Calculated properties

Within scalar-relativistic LDA, an isolated pair of neutral Tc and Ir atoms (lowest electronic state found, relative to the separate atoms) (remark: not checked against measurements; lacks spin-orbit coupling, which matters here) is found to have an interatomic potential at 1.1 Å of 138.2 eV, an interatomic potential at 1.2 Å of 81.11 eV, an interatomic potential at 1.3 Å of 45.79 eV, an interatomic potential at 1.4 Å of 24.11 eV, an interatomic potential at 1.5 Å of 10.93 eV and an interatomic potential at 1.6 Å of 3.052 eV.

A surface Ru atom (bonded to H, 6 Al and 4 Ru; level with the adsorbate-free surface's top heavy atom) beside reacted dicobalt hexacarbonyl tert-butylacetylene (split into C10H9Co2O4 (on Al and Ru), 2 × CO (on Ru) and H (on Ru)) on bare (110) face of RuAl (coverage 1.00 per nm²) was studied in RPBE ΔSCF on r2SCAN+rVV10 geometries (remark: its lab check passed, but had no case like this; other products may be lower), where its Ru 3d5/2 core-level shift with respect to the substrate line equals -0.10 eV.

Within DFT-HSE06, Pd on W's site in free-standing monolayer 2H-WS2 (remark: such sites, shapes and spins missed their lab check) is found to have a shortest Pd–S interatomic distance at charge -1 of 2.31 angstrom, a Bader (QTAIM) charge of the Pd atom, q = -1 of 0.33 e, a total magnetic moment (spin only) in charge state -2 of 0.0 μ_B, a shortest Pd–S interatomic distance at charge -2 of 2.31 angstrom and a Bader (QTAIM) charge of the Pd atom, q = -2 of 0.35 e.

the gas-phase reaction Zr(N(CH3)2)4 → Zr(CH3NCH2)(N(CH3)2)2 + HN(CH3)2 was studied in r2SCAN-D4//PBE0-D3(BJ) (remark: not checked against measurements), where its heat of reaction, ΔH, at 298 K equals 230.4 kJ mol⁻¹.

Within DD-RSH-CAM + a hydrogenic model with r2SCAN's band mass, indium-site lead (PbIn) in cubic In₂O₃ (on the 24d site with 6 O neighbours at a mean 2.19 Å) (remark: spin-orbit coupling matters here, and is left out; the host's gap may be too wide; this method missed its lab check) is found to have an E(0/+1) - E_VBM of 3.65 eV and an E_CBM - E(0/+1) of 0.03 eV.

Within optB88-vdW//rev-vdW-DF2, the reaction CH2C* → CH2* + C* on Si-terminated NbSi2(10-12) (remark: the same calculation in rev-vdW-DF2 missed its lab check) is found to have a barrier height from the adsorbed reactant to the transition state of 1.14 eV.

Within DFT-HSE06, the carbon–vacancy complex (CO–VO) in corundum (Al₂O₃) (charge -1, spin 1/2, about C1 symmetry, nucleus: O with 4 Al at 1.88 to 1.99 Å, 1.95 Å from the atom with the most spin) is found to have an isotropic part of the ¹⁷O hyperfine tensor of -26.8 MHz, an electron–nuclear dipolar coupling constant T for ¹⁷O (A∥ = A_iso + 2T) of -3.66 MHz, a ¹⁷O quadrupolar coupling constant CQ of 2.74 MHz, an asymmetry of the EFG tensor of 0.78, a Voronoi spin population of the atom of 0.025 electrons and an atomic s spin population ρs (PAW sphere) of 0.003 electrons.

Within ωB97M-V//PBE0-D3(BJ), the gas-phase reaction PbMe2 → PbMe + Me (remark: spin-orbit coupling is treated only roughly) is found to have a bond dissociation energy at 298 K (as an enthalpy) of 179.7 kJ mol⁻¹, a Gibbs free energy of reaction at 298 K and 1 bar of 140 kJ mol⁻¹, a Gibbs free energy of reaction at 500 K and 1 bar of 112 kJ mol⁻¹ and a Gibbs free energy of reaction at 700 K and 1 bar of 83 kJ mol⁻¹.

the reaction CH2NC* + O* → CHNC* + OH* on Mo(111) was studied in RPBE//rev-vdW-DF2, where its activation energy relative to the separately adsorbed reactants equals 0.88 eV.

Within HSE06 on r2SCAN+rVV10 geometries, zinc blende AlN co-doped with 16.7% Ca and 8.33% V on the cation sites (stress-free, one quasi-random Al36Ca8V4N48 cell) (remark: not checked against measurements; a structure has almost no gap, so the k-mesh may be too coarse) is found to have a relative energy (wurtzite phase = 0) of 116.2 meV per formula unit.

lanthanum- and silicon-doped Pca2_1 ZrO₂ with the two dopants on 6.25% and 3.12% of the cation sites respectively and 1.56% of the O sites vacant for charge compensation (stress-free, one quasi-random Zr29La2SiO63 cell, single domain, axis 1 the long one and 3 along the polarization as counted from fluorite) was studied in DFT-r2SCAN (remark: not checked against measurements; the polar phase is strongly distorted), where its elastic tensor component C11 equals 282 GPa, its elastic tensor component C22 equals 350 GPa, its elastic tensor component C33 equals 358 GPa, its elastic tensor component C23 equals 123 GPa, its elastic tensor component C13 equals 98 GPa and its elastic tensor component C12 equals 108 GPa.

Within ωB97M-V//ωB97X-D3(BJ), gaseous GeCl2(NH2)2 (name: diaminodichlorogermane) (remark: not checked against measurements) is found to have a vertical ionization potential of 10.51 eV, an adiabatic ionization energy (AIE) of 9.51 eV, an adiabatic electron affinity (AEA) of 0.94 eV and a VDE (anion) of 2.85 eV.